Calculated properties

DD-r2SCAN run on zinc-blende GaAs [F-43m], Sn on Ga's site next to a vacancy of As, in its lowest form at each charge finished: algebraically smallest eigenvalue of Pij, the elastic dipole tensor, in the 0 charge state (positive if the crystal expands) = -11.6 eV, second-largest principal component of the elastic dipole tensor for charge state 0 (positive if the defect expands the lattice) = -2.7 eV, highest principal component of the elastic dipole tensor, P_max (charge state 0, positive for expansion of the host) = 3.8 eV
r2SCAN run on monoclinic HfO2 [P21/c], In on Hf's site next to interstitial Cu, in its lowest form at each charge (remark: the supercell may bias an open shell's anisotropy; not checked against measurements) finished: lowest eigenvalue of the elastic dipole tensor in charge state +1, with the Fermi level at the VBM (positive for lattice expansion) = 6.0 eV, elastic dipole tensor, middle principal component, q = +1, EF at VBM, positive if the defect expands the lattice = 11.5 eV, maximum eigenvalue of the elastic dipole tensor Pij for q = +1 and EF = E_VBM (positive = expansive) = 15.4 eV
DD-r2SCAN run on α-Al2O3 [#167], F_{O}–Zn_{Al} pair, global-minimum configuration found for each charge state (remark: the supercell may bias an open shell's anisotropy; not checked against measurements) finished: lowest eigenvalue of the elastic dipole tensor in charge state +1, with the Fermi level at the VBM (positive for lattice expansion) = 7.9 eV, elastic dipole tensor, middle principal component, q = +1, EF at VBM, positive if the defect expands the lattice = 11.9 eV, maximum eigenvalue of the elastic dipole tensor Pij for q = +1 and EF = E_VBM (positive = expansive) = 17.0 eV
HSE06 run on alpha-quartz SiO2 [#154], Zr_{Si}–Zr_{Si} pair, global-minimum configuration found for each charge state (remark: the supercell may bias an open shell's anisotropy; depends on the cell's size; not checked against measurements) finished: lowest eigenvalue of the elastic dipole tensor in charge state +1, with the Fermi level at the VBM (positive for lattice expansion) = -3.4 eV, elastic dipole tensor, middle principal component, q = +1, EF at VBM, positive if the defect expands the lattice = 1.8 eV, maximum eigenvalue of the elastic dipole tensor Pij for q = +1 and EF = E_VBM (positive = expansive) = 12.9 eV
HSE06 run on CaF2 (calcium fluoride) [#225], La_{Ca}–F_{i} pair, global-minimum configuration found for each charge state (remark: the supercell may bias an open shell's anisotropy; not checked against measurements) finished: lowest eigenvalue of the elastic dipole tensor in charge state +1, with the Fermi level at the VBM (positive for lattice expansion) = 6.7 eV, elastic dipole tensor, middle principal component, q = +1, EF at VBM, positive if the defect expands the lattice = 9.6 eV, maximum eigenvalue of the elastic dipole tensor Pij for q = +1 and EF = E_VBM (positive = expansive) = 10.0 eV
HSE06 run on periclase (MgO), Ar_{i}, most stable configuration on the diffusion path (remark: a rival form or path lies close; not checked against measurements) finished: algebraically smallest eigenvalue of Pij, the elastic dipole tensor, in the 0 charge state (positive if the crystal expands) = 35.4 eV, second-largest principal component of the elastic dipole tensor for charge state 0 (positive if the defect expands the lattice) = 35.4 eV, highest principal component of the elastic dipole tensor, P_max (charge state 0, positive for expansion of the host) = 36.6 eV
r2SCAN run on HfSiO4 [#141], Au_{i}, most stable configuration on the diffusion path (remark: a rival form or path lies close; not checked against measurements) finished: lowest eigenvalue of the elastic dipole tensor in charge state -1, with the Fermi level at the VBM (positive for lattice expansion) = 17.3 eV, elastic dipole tensor, middle principal component, q = -1, EF at VBM, positive if the defect expands the lattice = 22.6 eV, maximum eigenvalue of the elastic dipole tensor Pij for q = -1 and EF = E_VBM (positive = expansive) = 26.4 eV
HSE06 run on β-Ga2O3 [#12], Be_{Ga}–Zn_{Ga} pair, global-minimum configuration found for each charge state (remark: not checked against measurements) finished: algebraically smallest eigenvalue of Pij, the elastic dipole tensor, in the 0 charge state (positive if the crystal expands) = -1.8 eV, second-largest principal component of the elastic dipole tensor for charge state 0 (positive if the defect expands the lattice) = 1.2 eV, highest principal component of the elastic dipole tensor, P_max (charge state 0, positive for expansion of the host) = 3.2 eV
DD-r2SCAN run on 4H-SiC, Sc_{Si}–V_{C} pair, global-minimum configuration found for each charge state (remark: not checked against measurements) finished: lowest eigenvalue of the elastic dipole tensor in charge state +1, with the Fermi level at the VBM (positive for lattice expansion) = 0.5 eV, elastic dipole tensor, middle principal component, q = +1, EF at VBM, positive if the defect expands the lattice = 8.1 eV, maximum eigenvalue of the elastic dipole tensor Pij for q = +1 and EF = E_VBM (positive = expansive) = 13.8 eV
r2SCAN run on rhombohedral LaAlO3, vanadium dopant on an Al site, global-minimum configuration found for each charge state (remark: rough, as the host's stress is far from linear; not checked against measurements) finished: lowest eigenvalue of the elastic dipole tensor in charge state +2, with the Fermi level at the VBM (positive for lattice expansion) = 3.2 eV, elastic dipole tensor, middle principal component, q = +2, EF at VBM, positive if the defect expands the lattice = 3.2 eV, maximum eigenvalue of the elastic dipole tensor Pij for q = +2 and EF = E_VBM (positive = expansive) = 3.5 eV
r2SCAN run on Si2N2O [#36], N_{O}–N_{O} pair, global-minimum configuration found for each charge state (remark: the supercell may bias an open shell's anisotropy; not checked against measurements) finished: lowest eigenvalue of the elastic dipole tensor in charge state +1, with the Fermi level at the VBM (positive for lattice expansion) = 2.8 eV, elastic dipole tensor, middle principal component, q = +1, EF at VBM, positive if the defect expands the lattice = 3.0 eV, maximum eigenvalue of the elastic dipole tensor Pij for q = +1 and EF = E_VBM (positive = expansive) = 14.4 eV
DD-r2SCAN run on ZrSiO4 [I41/amd], Al on Si's site next to P on Si's site, in its lowest form at each charge (remark: the supercell may bias an open shell's anisotropy; not checked against measurements) finished: lowest eigenvalue of the elastic dipole tensor in charge state +1, with the Fermi level at the VBM (positive for lattice expansion) = 1.2 eV, elastic dipole tensor, middle principal component, q = +1, EF at VBM, positive if the defect expands the lattice = 6.3 eV, maximum eigenvalue of the elastic dipole tensor Pij for q = +1 and EF = E_VBM (positive = expansive) = 9.3 eV
DD-r2SCAN run on monoclinic ZrO2, F_{O}–Ga_{Zr} pair, global-minimum configuration found for each charge state (remark: not checked against measurements) finished: algebraically smallest eigenvalue of Pij, the elastic dipole tensor, in the 0 charge state (positive if the crystal expands) = -8.0 eV, second-largest principal component of the elastic dipole tensor for charge state 0 (positive if the defect expands the lattice) = -2.8 eV, highest principal component of the elastic dipole tensor, P_max (charge state 0, positive for expansion of the host) = 2.0 eV
r2SCAN run on C [Fd-3m], Ge on C's site next to N on C's site, in its lowest form at each charge finished: algebraically smallest eigenvalue of Pij, the elastic dipole tensor, in the 0 charge state (positive if the crystal expands) = 24.6 eV, second-largest principal component of the elastic dipole tensor for charge state 0 (positive if the defect expands the lattice) = 29.2 eV, highest principal component of the elastic dipole tensor, P_max (charge state 0, positive for expansion of the host) = 51.6 eV
r2SCAN run on zinc-blende CdTe [#216], P_{Te}–V_{Te} pair, global-minimum configuration found for each charge state (remark: not checked against measurements) finished: lowest eigenvalue of the elastic dipole tensor in charge state +1, with the Fermi level at the VBM (positive for lattice expansion) = 2.0 eV, elastic dipole tensor, middle principal component, q = +1, EF at VBM, positive if the defect expands the lattice = 2.0 eV, maximum eigenvalue of the elastic dipole tensor Pij for q = +1 and EF = E_VBM (positive = expansive) = 2.8 eV
PBEsol run on cubic Y2O3 [Ia-3], Be on Y's site next to a vacancy of Y, in the lowest form on its migration path (remark: the pair may not be bound; a rival form or path lies close; not checked against measurements) finished: lowest eigenvalue of the elastic dipole tensor in charge state -4, with the Fermi level at the VBM (positive for lattice expansion) = -0.9 eV, elastic dipole tensor, middle principal component, q = -4, EF at VBM, positive if the defect expands the lattice = 4.5 eV, maximum eigenvalue of the elastic dipole tensor Pij for q = -4 and EF = E_VBM (positive = expansive) = 21.6 eV